Simulation summary

| Formula | Case | Theory | Remark | Result |
|---|---|---|---|---|
| H2O on a Si(100)-(2×1) slab whose dimer atoms each carry one Cl | molecularly adsorbed at 0.85 per nm² | RPBE-D3//r²SCAN+rVV10 | not checked against measurements | adsorption energy (negative if bound) -0.20 eV |
| CF3 adsorbed on the hydrogen-terminated Si0.5Ge0.5(100) surface with a (2×1) dimer reconstruction and a single H on each dimer atom | molecularly adsorbed at 0.82 per nm² | RPBE-D3//r²SCAN+rVV10 | not checked against measurements; one random arrangement of the alloy; at best metastable, as a reacted form is lower in r2SCAN+rVV10; a bond of the surface opens | adsorption energy (negative if bound) -0.95 eV |
| AlH2Cl adsorbed on Al/Sc-terminated Al3Sc(111) | - | r²SCAN+rVV10//rev-vdW-DF2 | the same calculation in rev-vdW-DF2 missed its lab check; some starts fell apart, so it may be short-lived | adsorption energy E_ads (negative = bound) -1.90 eV; formation energy with Al(s), HCl(g) and H2(g) as reference states -1.99 eV |
| Ru(acac)3 adsorbed on Al-terminated RuAl(100) | acac: acetylacetonate | r²SCAN+rVV10//rev-vdW-DF2 | the same calculation in rev-vdW-DF2 missed its lab check | adsorption energy E_ads (negative = bound) -3.42 eV; energy of formation from Ru(s), CH4(g), H2O(g) and H2(g) 15.49 eV |
| H2/Ru(10-11) | - | r²SCAN+rVV10//rev-vdW-DF2 | the same calculation in rev-vdW-DF2 missed its lab check; some starts fell apart, so it may be short-lived | adsorption energy E_ads (negative = bound) -0.68 eV |
| AlEt3 adsorbed on α-quartz SiO2(0001) with 9.7 geminal silanols per nm² | molecularly adsorbed at 0.70 per nm² | r²SCAN+rVV10 | this method missed its lab check; counts from the monomer, though the vapour can be largely dimers | adsorption energy (negative if bound) -1.23 eV |
| NH3 on hydroxylated monoclinic HfO2(-111) with 2.3 terminal and 2.3 bridging OH per nm² | molecularly adsorbed at 0.76 per nm² | RPBE-D3//r²SCAN+rVV10 | not checked against measurements | adsorption energy (negative if bound) -1.26 eV |
| Ti(NMe2)4 adsorbed on hydroxylated monoclinic ZrO2(-111), with 4.5 bridging OH per nm² | molecularly adsorbed at 0.75 per nm² | ωB97M-V//r²SCAN+rVV10 | not checked against measurements; a bond of the surface opens | adsorption energy (negative if bound) -1.80 eV |
| octafluorocyclobutane adsorbed on β-Si3N4(0001) with 6.0 NH2 and 6.0 NH per nm² | molecularly adsorbed at 0.67 per nm² | HSE06-D3//r²SCAN+rVV10 | not checked against measurements | adsorption energy (negative if bound) -0.19 eV |
| ZrCl4 on clean TiN(100) | molecularly adsorbed at 0.86 per nm² | rev-vdW-DF2 | the same calculation in r2SCAN+rVV10 missed its lab check | adsorption energy (negative if bound) -3.39 eV |
| CH3CHCH2 adsorbed on Co(0001) | - | RPBE//rev-vdW-DF2 | the same calculation in rev-vdW-DF2 missed its lab check | adsorption energy E_ads (negative = bound) -0.07 eV; E_f (vs. CH4(g), H2(g)) 2.96 eV |
| SiH2(NEt2)2 adsorbed on Mo(110), with half a layer of O in threefold hollows (2×1) | molecularly adsorbed at 0.55 per nm² | vdW-DF2 | not checked against measurements; at best metastable, as a reacted form is lower in r2SCAN+rVV10 | adsorption energy (negative if bound) -0.98 eV |
| cyclo-C(CHCH3)CHCHCHCH adsorbed on the Ni/Si-terminated NiSi(111) surface | - | RPBE//rev-vdW-DF2 | the same calculation in rev-vdW-DF2 missed its lab check | adsorption energy E_ads (negative = bound) -0.95 eV; E_f (vs. CH4(g), H2(g)) 8.08 eV |
| Ir(MeCp)(chd) adsorbed on Ir(111) precovered with 3.7 NH per nm² | 1.61 nm² cell, chd: 1,3-cyclohexadiene | r²SCAN+rVV10//rev-vdW-DF2 | the same calculation in rev-vdW-DF2 missed its lab check on clean surfaces; the search may have missed a lower arrangement of the layer | adsorption energy E_ads (negative = bound) -1.18 eV |
| Ti(NMe2)4 adsorbed on bare AlN(10-10) | coverage 0.59 per nm², intact | HSE06-D3//r²SCAN+rVV10 | not checked against measurements; partly dissociated, with a bond stretched by over 18% | adsorption energy (negative if bound) -5.11 eV |
| amorphous Al2O3 bearing 7.2 OH per nm², with adsorbed H2O2 | molecularly adsorbed at 0.90 per nm² | r²SCAN+rVV10 | not checked against measurements; one small patch, and a learned potential made the glass; the surface is metastable, as it has a lower form | adsorption energy (negative if bound) -1.35 eV |